Simulation summary

| Crystal | Space group | Case | Method | Maximum host-atom displacement [Å] |
|---|---|---|---|---|
| potassium tin tribromide | Cmcm | neutral bromine self-interstitial, simulation box of 30 atoms | DFT (r2SCAN) | 0.798 |